Formula & Symmetry & System & Method & Remark & Result \\
\hline
tetragonal Au$_3$Hf$_2$Rh & P4mm, tetragonal & - & PBEsol+DMFT & - & largest screened d-shell local moment in the paramagnetic phase 0.087 μB; maximum equal-time d-shell moment 1.189 μB; mass enhancement factor 1.046 \\
orthorhombic C$_2$N$_2$S$_3$ & Pnma, orthorhombic & on the lattice of C2N2Se3 & r2SCAN+D3(BJ) & without LO-TO splitting & highest optical phonon frequency at Γ 2199 1/cm \\